Calculated properties

According to r²SCAN+U, orthorhombic Mn23NaO48 in Cmmm, No. 65 has a G-modulus of 116 GPa and a Young's modulus (Y) of 297 GPa. At the r²SCAN level, GdCu4In in F-43m shows a G-modulus of 55 GPa and a Young's modulus (Y) of 142 GPa.